Calculations on a vanadium dopant on a gallium site in CuAu-ordered Ga₀.₅Al₀.₅As (P-4m2) (an ordered alloy) with DFT (r2SCAN) yield an unpaired-electron count n_unp at a net charge of 0 of 2, an unpaired-electron count n_unp at a net charge of -1 of 3, a μ_V in the PAW sphere at defect charge state q = 0 of 1.96 μ_B and a μ_V in the PAW sphere at defect charge state q = -1 of 2.40 μ_B.